Calculated properties

When Hf diffusion along the coincidence interface of Cu(111) with Ti-terminated TiN(111) (matched at 4:3 surface cells, rotated by 30°, TiN strained by -2.4% and -2.4%) is calculated with DFT-r2SCAN (remark: this method missed its lab check; an idealized interface), the relative energy of substitutional Hf, referenced to the most stable Hf state there is 0.00 eV, the energy of the Hf_Cu–V_Cu pair relative to the most stable Hf state there is 0.41 eV and the energy penalty for Hf as an interstitial or interstitialcy relative to its most stable state there is 0.59 eV.
We ran DFT-r2SCAN on Hf diffusion along the coincidence interface of Cu(111) with Ta-terminated WC-type TaN(0001) (matched at 4:3 surface cells, rotated by 30°, TaN strained by -0.6% and -0.6%) (remark: this method missed its lab check; an idealized interface) and found that its relative energy of substitutional Hf, referenced to the most stable Hf state there is 0.00 eV, its energy of the Hf_Cu–V_Cu pair relative to the most stable Hf state there is 0.06 eV and its energy penalty for Hf as an interstitial or interstitialcy relative to its most stable state there is 0.66 eV.
When hafnium diffusion along the Σ5 (210)[001] symmetric tilt grain boundary in fcc copper is calculated with RPBE (remark: the same calculation in r2SCAN missed its lab check), the relative energy of substitutional Hf, referenced to the most stable Hf state there is 0.19 eV, the energy of the Hf_Cu–V_Cu pair relative to the most stable Hf state there is 0.00 eV and the energy penalty for Hf as an interstitial or interstitialcy relative to its most stable state there is 0.26 eV.